Compound & Space group & Case & Method & Result \\
\hline
(110)-oriented VWGe$_4$ surface & P4/mmm & 6.9 Å film & DFT-PBEsol & density of states within about 0.2 eV of the Fermi level 0.793 states/eV per atom; spin polarisation near the Fermi level -13.68 %; largest spin moment on one atom 1.116 μB \\
(110)-oriented Rh$_2$AgSi surface & P4/mmm & 4.0 Å film & DFT-r2SCAN & density of states within about 0.2 eV of the Fermi level 0.877 states/eV per atom \\